DFT results

orthorhombic ordered Hf0.75Zr0.25O2 [Amm2, no. 38], ε_biax = +1.6% in the (001) plane; DFT (PBE) (remark: doubtful); strain energy Es 9.375 meV per atom
tetragonal ordered Hf0.25Zr0.75O2 [I-42m, no. 121], ε_biax = +0.8% in the (110) plane; DFT (PBE); strain energy Es 0.885 meV per atom; mean in-plane stress (negative in compression) 1.681 GPa
monoclinic ordered GaP0.5Sb0.25As0.25 [Cm, no. 8], ε_biax = -1.2% in the (001) plane; DFT (PBEsol); strain energy Es 2.969 meV per atom; mean in-plane stress (negative in compression) -1.660 GPa
rhombohedral Bi2TeI [R-3m, no. 166], -3.6% biaxial strain in (0001), no Poisson relaxation; PET-MAD-S 1.6+D3(BJ) (machine-learned potential); strain energy Es 20.16 meV per atom; mean in-plane stress (negative in compression) -2.564 GPa
cubic BaTiO3 [Pm-3m], -1.5% biaxial strain in the (001) plane; DFT (PBEsol); strain energy Es 6.967 meV per atom; mean in-plane stress (negative in compression) -5.758 GPa
tetragonal ordered ZnS0.5Te0.5 [P-4m2, no. 115], ε_biax = -2% in the (001) plane; PET-OMAD-S (machine-learned potential); strain energy Es 5.049 meV per atom; mean in-plane stress (negative in compression) -1.688 GPa
rhombohedral Zr2Ni8AgGa [R3m, no. 160], ε_biax = -1% in the (0001) plane; SevenNet-l3i5 (machine-learned potential); strain energy Es 2.385 meV per atom; mean in-plane stress (negative in compression) -2.937 GPa
antiperovskite Na3OI, ε_biax = -2.4% in the (001) plane; SevenNet-0 (machine-learned potential); strain energy Es 5.630 meV per atom; mean in-plane stress (negative in compression) -1.873 GPa
tetragonal GaAl2As3 [I-4m2, no. 119], -1% uniaxial strain parallel to [001]; PET-MAD-S 1.6 (machine-learned potential); strain energy Es 0.498 meV per atom; uniaxial tensile stress (negative in compression) -0.695 GPa
monoclinic YScSi2O7 [C2, no. 5], +5.4% shear, axes [010] and [100]; PET-MAD-S 1.6+D3(BJ) (machine-learned potential); strain energy Es 6.594 meV per atom; shear stress τ 3.231 GPa
NaSi2N3 [Cmc21], +3.38% shear strain between [100] and [001]; DFT (PBEsol); strain energy Es 3.362 meV per atom; shear stress τ 3.004 GPa
tetragonal SrZrO3 [I4/mcm, no. 140], ε_biax = +1.2% in the (001) plane; DFT (PBEsol); strain energy Es 3.321 meV per atom; mean in-plane stress (negative in compression) 3.372 GPa
rutile-type ZrO2 [P4_2/mnm, no. 136], ε_biax = +1% in the (001) plane; DFT (PBEsol); strain energy Es 2.401 meV per atom; mean in-plane stress (negative in compression) 3.303 GPa
VCrCl6, 2D sheet, εyy = +1%, other strain components zero, y in-plane and ⊥ shortest lattice vector; DFT (PBE) (remark: doubtful: the cells may differ in a second way, such as a distortion that only some of them made, so their differences needn't come from the stated change); strain energy Es -3.905 meV per atom; in-plane uniaxial stress (+ tensile, − compressive) 0.149 N/m
3R-MoSSe [R3m, no. 160], +3% uniaxial strain parallel to [11-20]; vdW-DF2; strain energy Es 7.633 meV per atom; uniaxial tensile stress (negative in compression) 3.603 GPa
monoclinic SrAl6HfO12 [C2, no. 5], +1.5% biaxial strain in (001), no Poisson relaxation; SevenNet-l3i5+D3(BJ) (machine-learned potential); strain energy Es 2.075 meV per atom; mean in-plane stress (negative in compression) 1.677 GPa
tetragonal Mg2PbSn2S5 [I4/mmm, no. 139], ε_biax = +1% in the (001) plane; DFT (PBE); strain energy Es 1.705 meV per atom; mean in-plane stress (negative in compression) 1.218 GPa
Li2MnF6 [P-3m1], -1% biaxial strain in the (0001) plane; MACE-MPA-0 (machine-learned potential); strain energy Es 0.745 meV per atom; mean in-plane stress (negative in compression) -1.113 GPa
rock-salt BaSe, +1.5% biaxial strain in (001), no Poisson relaxation; PET-OMAD-S (machine-learned potential); strain energy Es 4.738 meV per atom; mean in-plane stress (negative in compression) 1.359 GPa
orthorhombic ordered Mg0.25Zn0.25Cd0.5O [Cmc2_1, no. 36], ε_biax = -3.6% in the (010) plane; DFT (r2SCAN); strain energy Es 13.69 meV per atom; mean in-plane stress (negative in compression) -4.170 GPa
orthorhombic ordered TiSi0.5Ge0.5 [Pmmm, no. 47], -0.8% uniaxial strain parallel to [100]; MACE-MPA-0 (machine-learned potential); strain energy Es 0.290 meV per atom; uniaxial tensile stress (negative in compression) -0.754 GPa
Mg3PAs [Pmm2], +3% biaxial strain in the (001) plane, other dimensions held; PET-OMat-S (machine-learned potential); strain energy Es 14.94 meV per atom; mean in-plane stress (negative in compression) 3.211 GPa
C14 TiFe2, ε_biax = -2% in the (11-20) plane; EAM (force field); strain energy Es 10.71 meV per atom; mean in-plane stress (negative in compression) -6.516 GPa
cubic CoNi3Si8 [Pm-3m, no. 221], +1.5% biaxial strain in (001), no Poisson relaxation; MACE-MPA-0 (machine-learned potential); strain energy Es 6.659 meV per atom; mean in-plane stress (negative in compression) 5.072 GPa
monoclinic ordered ZnS0.5Se0.5 [Cm, no. 8], +5.4% shear, axes [001] and [010]; PET-OMat-S (machine-learned potential); strain energy Es 5.558 meV per atom; shear stress τ 1.506 GPa
hexagonal TiO2 [P6_222, no. 180], ε_biax = -3% in the (11-20) plane; GFN1-xTB (tight binding); strain energy Es 7.596 meV per atom; mean in-plane stress (negative in compression) -2.333 GPa
Mg7ZnO8 [P2/m], +2.4% shear strain between [100] and [010]; PET-OMat-S (machine-learned potential); strain energy Es 1.974 meV per atom; shear stress τ 2.734 GPa
monoclinic SnSi6C3 [Cm, no. 8], +5.4% shear, axes [100] and [010]; PET-OMAD-S (machine-learned potential); strain energy Es 6.874 meV per atom; shear stress τ 2.945 GPa
Ce2GaSb4As [I4mm], -3.6% biaxial strain in the (001) plane, other dimensions held; DFT (PBEsol); strain energy Es 40.00 meV per atom; mean in-plane stress (negative in compression) -8.083 GPa
GeBiSbTe4 [C2/m], -0.8% biaxial strain in the (001) plane; MACE-MPA-0 (machine-learned potential); strain energy Es 0.623 meV per atom; mean in-plane stress (negative in compression) -0.404 GPa
trigonal Te [P3_121, no. 152], -2.4% biaxial strain in (0001), no Poisson relaxation; PET-OMat-S+D3(BJ) (machine-learned potential); strain energy Es 8.347 meV per atom; mean in-plane stress (negative in compression) -1.810 GPa
orthorhombic ordered W0.5Mo0.5N [Pnnm, no. 58], ε_biax = +0.8% in the (001) plane; DFT (PBE) (remark: doubtful); strain energy Es 2.739 meV per atom